We ran ωB97M-V/SMD//B3LYP-D4 on Si–O bond cleavage in the low-k organosilicate cluster model Si(CH3)2(OH)–OSi(OH)3 by HF with H3PO4 in aqueous solution (3 further explicit waters, etchant at 1 mol/L, its parts already together, associative path) (remark: this method missed its lab check) and found that its E_elec(RC) rel. to isolated reactants is -60.1 kJ/mol, its electronic energy of the first transition state (Si–F bond formation with 3 hydrogen transfers) with respect to the isolated reactants is 8.6 kJ/mol, its first-intermediate (adduct) electronic energy relative to the free reactants is -26.4 kJ/mol, its electronic energy of the second transition state (hydrogen transfer) with respect to the isolated reactants is -0.3 kJ/mol, its relative electronic energy of the second intermediate (adduct, separated reactants set to zero) is -7.3 kJ/mol and its electronic energy of TS3 (Si–O bond cleavage and H transfer) relative to separated reactants is -0.9 kJ/mol.
We ran r2SCAN on a nearest-neighbor Si_Ga–Zn_Ga pair in CuAu-I ordered In0.5Ga0.5As [#115] (In and Ga in alternate (001) planes (the real alloy is mostly random), charge 0, Cs symmetry, local vibrational mode: the 2nd highest of 3, mainly a stretch of As-Si) and found that its proportion of the vibrational mode's kinetic energy localised on the silicon of the defect is 0.82, its fraction of the mode's kinetic energy on an As atom 2.42 Å from the defect's Si (larger fraction of 2 such atoms) is 0.10, its fraction of the mode's kinetic energy on one As atom 2.41 Å from the defect Si atom is 0.03, its kinetic energy distribution (KED) fraction for the more weakly contributing of 2 As atoms located 2.42 Å from the defect Si is 0.02 and its angle of the mode eigenvector to the crystallographic c axis at the defect's silicon atom is 57 deg.
When an O atom (bonded to 1 In and 2 Ga; 2.98 Å from the defect) at an O vacancy with one H 3.9 Å away (charge -1; as H on metal; the missing O was bonded to 1 Ga and 3 Zn; the metals nearest to the vacant site are Ga at 1.6 Å, Zn at 1.6 Å, Ga at 2.0 Å, Ga at 3.2 Å and Ga at 3.3 Å) in In-Ga-Zn oxide (amorphous, 1:3:2 metal atomic ratio) is calculated with HSE06 on r2SCAN geometries (remark: such values missed their lab check; a learned potential made the glass; it may ionize in a larger cell; metals trap two of the electrons, and in HSE06 such forms are almost never as stable as charge +1), the electric quadrupole coupling constant C_Q of the O-17 nucleus is 5.28 MHz.
When Ge diffusion along the Σ5(210)[001] STGB in fcc Rh is calculated with RPBE (remark: the same calculation in r2SCAN missed its lab check), the ΔE_sub of Ge relative to the most stable Ge state there is 0.00 eV, the relative energy of the substitutional Ge–vacancy pair on Rh sites, referenced to the most stable Ge state there is 1.04 eV and the ΔE of the Ge interstitial or interstitialcy vs. the most stable Ge configuration there is 0.51 eV.
We ran r2SCAN+rVV10 on a short-circuited RuO2(101)/AlN(0001)/RuO2(101) capacitor with a wurtzite film and O-terminated electrodes (8 cation planes thick, rutile RuO2 strained to fit the film, single domain, polarized from bottom to top, with one N moved from the film's outermost layer into the electrode at the top interface, one per 50 Å², neutral cell) (remark: not checked against measurements; an electrode reconstructed) and found that its reaction energy for nitrogen transfer from the film into the electrode is 6.68 eV, its excess Bader electron count due to the defect, summed over the bottom electrode's own atoms is 0.02, its Bader electron transfer from the defect to the top electrode atoms is 0.32, its Bader charge of the displaced N is -0.20 e and its insertion depth of the moved N relative to the first metal plane of the electrode is 0.91 Å.
We ran DD-PBE0 on HSE06 geometries on a nearest-neighbor B_Ga–V_Ga pair in zinc-blende GaAs [#216] (charge -1, spin 1, about Cs symmetry, nucleus: As with 3 Ga at 2.44 to 2.46 Å, 3.78 Å from the atom with the most spin, mean of 2 alike) and found that its Voronoi spin population of the atom is 0.312 electrons.
We ran r2SCAN+rVV10 on polar orthorhombic (Pca21) ZrO2 with S on 1.56% of the anion sites (stress-free, Zr32O63S cell, uniform polarization reversal with the polar and spacer layers swapping roles) and found that its average relative displacement of anions and cations on polarization reversal is 0.575 Å and its path-averaged effective charge of an anion is -1.97 e.
When Cd-site Al at a perfect (undissociated) screw dislocation in CdTe [#216] (Burgers vector 1/2⟨110⟩, line along ⟨110⟩, core structure: shuffle set, in the middle of a six-membered ring, one defect per 18.5 Å of line) is calculated with r2SCAN (remark: this method missed its lab check in Si), the defect–dislocation interaction energy, attraction counted as positive, Fermi energy 0.12 eV above the valence band edge is 0.08 eV and the defect–dislocation interaction energy, attraction counted as positive, Fermi energy 1.07 eV above the valence band edge is 0.08 eV.
We ran DD-r2SCAN on the point defect La_Ca in CaF2 [#225] (net spin 0 μB at charge +1 and 1 μB at charge 0) (remark: from an extrapolated curve; such barriers missed their lab check, and real ones can be far lower) and found that its classical electron-capture energy barrier from the crossing of the configuration-coordinate curves, initial charge +1 is 0.01 eV.
We ran PBEsol on HSE06 geometries on the point defect Co_i in diamond-cubic Ge (at the measured lattice, charge +1, spin 1, about Td symmetry, nucleus: Ge with 4 Ge at 2.45 to 2.49 Å and 1 Co at 2.85 Å, 2.85 Å from the atom with the most spin, mean of 6 alike) (remark: the isotropic part lacks core polarization) and found that its ⁷³Ge isotropic HF parameter a is -5.07 MHz and its b(⁷³Ge) (hyperfine tensor with A∥ = a + 2b) is 0.31 MHz.
When InAs [#216] (in compression along [111], other stresses relaxed) is calculated with RPBE (remark: not checked against measurements; in r2SCAN an instability sets in before the peak), the ideal strength in compression (first peak of true stress vs. strain) is 11.8 GPa and the compressive strain (L_0 − L)/L_0 at the stress peak is 22 %.
We ran LAK with a full core hole on r2SCAN geometries on an O atom (neighbours Zn at 2.06 Å (which has 3 O), In at 2.12 Å (5 O), In at 2.17 Å (5 O), In at 2.33 Å (6 O); 2.72 Å from the defect) at an O vacancy (charge 0; the missing O was bonded to 1 In and 3 Zn; nearest metals Zn at 1.6 Å, Zn at 1.8 Å, Zn at 1.8 Å, In at 2.6 Å and Zn at 3.1 Å) in a-InZnO (In:Zn = 1:3) (1 eV broadening, energy scale calibrated to ZnO's measured peak) (remark: not checked against measurements; a learned potential made the glass) and found that its peak absorption cross section at the oxygen K edge (1st peak out of 3) is 1.14 Mb, its maximum cross-section σ_max of O K-edge absorption peak 2 of 3 is 0.52 Mb and its O K-edge XANES peak cross-section (peak 3 of 3) is 0.64 Mb.
When the conversion of adsorbed W(C2H5)Cl4 and adsorbed hydrogen into adsorbed WCl4 and adsorbed C2H6 on W(110) is calculated with rev-vdW-DF2 (remark: this method puts whole depositions too far uphill), the reaction energy relative to isolated adsorbed species, without coadsorbate interactions is 0.16 eV.
We ran CCSD(T)//ωB97X-D3(BJ) on the gas-phase dissociative ionization e⁻ + SbMe2Ph → SbMe2 + Ph⁺ + 2 e⁻ (remark: not checked against measurements) and found that its thermodynamic threshold energy at 0 K is 11.24 eV.
When subsurface interstitial P under the Si/Ti-terminated Ti5Si3(0001) surface (2.1 P atoms/nm², most stable site 2.15 to 4.3 Å deep) is calculated with rev-vdW-DF2 (remark: this method missed its lab check on pure metals), the solution energy of phosphorus with respect to gaseous PH3 less 3/2 H2 (exothermic negative) is -2.65 eV and the energy with respect to surface-adsorbed P is -0.60 eV.
When a Ga atom (bonded to 4 O at 1.81 to 1.91 Å) in a-InGaO (In:Ga = 1:2) (defect-free, quenched sample 7) is calculated with r2SCAN (remark: such values missed their lab check; a learned potential made the glass), the ⁷¹Ga quadrupolar coupling constant C_Q is 26.1 MHz and the asymmetry η_Q of the quadrupole coupling tensor is 0.41.
We ran PBEsol on r2SCAN+rVV10 geometries on anatase TiO2 co-doped with 1 Bi on Ti and 1 F on O sites per 16 formula units (lowest arrangement found, stress-free, space group P1, the ideal anatase cell's axes a ≤ b) (remark: not checked against measurements; functionals give different space groups) and found that its mean Z*_aa(O) is -3.06 e, its bb component of the Born effective charge tensor averaged over O sites is -3.26 e, its mean cc component of the Born effective charge tensor of O is -2.86 e, its mean Z*_aa(F) is -3.79 e, its bb component of the Born effective charge tensor averaged over F sites is -0.90 e and its mean cc component of the Born effective charge tensor of F is -0.95 e.
When SiH(CH3)3* on Si-precovered Ir(111), 7.8 Si nm⁻² (1.03 nm² cell) is calculated with RPBE//rev-vdW-DF2 (remark: the same calculation in rev-vdW-DF2 missed its lab check on clean surfaces; it may split as it lands), the adsorption energy difference from the bare surface (positive if weaker) is -0.12 eV.
We ran r2SCAN on Ca-substituted Pbca HfO2 (antipolar orthorhombic), Ca/(all cations) = 6.25%, compensating O vacancy site fraction = 3.12% (clamped to the polar phase's (111) plane at 0% biaxial strain, in its own lowest orientation, one quasi-random Hf30Ca2O62 cell) (remark: not checked against measurements) and found that its smallest of the three pseudocubic lattice parameters is 5.015 Å, its intermediate pseudocubic lattice parameter is 5.104 Å and its longest edge of the pseudocubic cell is 5.253 Å.
We ran rev-vdW-DF2 with spin-orbit coupling on a 5-layer stack of H-MoTe2 in AbA BcB CaC BcB CaC stacking (sites lettered from the bottom, anions in capitals) (remark: not checked against measurements) and found that its vacuum-aligned CBM at fractional position 0.63 along Γ→K (top-side vacuum reference) is -4.189 eV, its layer-resolved CBM weight (layer 1, numbered bottom to top) is 20 %, its layer-resolved CBM weight (layer 2, numbered bottom to top) is 31 %, its layer-resolved CBM weight (layer 3, numbered bottom to top) is 24 %, its layer-resolved CBM weight (layer 4, numbered bottom to top) is 20 % and its layer-resolved CBM weight (layer 5, numbered bottom to top) is 6 %.
When W on Si's site in 4H-SiC [P63mc] (4H polytype, quasi-cubic (k) Si site, charge +1, 1 unpaired electron, no free-carrier scattering, 1e20 defects/cm³) is calculated with PBEsol (partly with r2SCAN force constants) + T-matrix and Boltzmann transport (remark: the same calculation in r2SCAN missed its lab check on dopants that give free carriers; leaves out scattering by the defect's spin or reorientation; rough, as its electronic state depends on the k-points; the force constants are rough; sensitive to a small gap between the defect's levels), the avg. phonon-defect scattering rate (ΔM only, f = 2 THz) is 4.2 ns⁻¹, the avg. phonon-defect scattering rate (ΔM only, f = 3 THz) is 56 ns⁻¹, the avg. phonon-defect scattering rate (ΔM only, f = 4 THz) is 710 ns⁻¹, the avg. phonon-defect scattering rate (ΔM only, f = 6 THz) is 110 ns⁻¹, the avg. phonon-defect scattering rate (ΔM only, f = 8 THz) is 59 ns⁻¹ and the avg. phonon-defect scattering rate (ΔM only, f = 12 THz) is 68 ns⁻¹.
When the reaction La(tfac)* + 2 Cl* → La vacancy + LaCl2(tfac)(g) (tfac = trifluoroacetylacetonate) at a top La atom (originally bonded to 8 Cl) on LaCl3(10-10) (1.96 nm² cell) is calculated with HSE06-D3(BJ)//r2SCAN+rVV10 (remark: not checked against measurements), the ΔE_des of the etch product is 4.70 eV.
We ran PBE0-D3(BJ)//ωB97X-D3(BJ) on the gas-phase reaction MoO2(NH2)Cl + NH3 → MoO2(NH2)2 + HCl (remark: the same calculation in ωB97M-V missed its lab check on transition metals' reaction enthalpies) and found that its reaction enthalpy ΔH_r (298 K) is 62.1 kJ/mol.
When W on Hf's site in HfZrO4 [Pc] (polar orthorhombic phase, Hf and Zr in alternate (001) planes, charge +1, spin 1/2, about C1 symmetry, nucleus: W with 7 O at 1.93 to 2.21 Å, part of the defect and with the most spin) is calculated with HSE06, the Voronoi spin population of the atom is 0.754 electrons, the atomic s spin population ρ_s (PAW sphere) is 0.041 electrons, the atomic p spin population ρ_p (PAW sphere) is 0.003 electrons and the d-orbital spin population in the atom's PAW sphere is 0.739 electrons.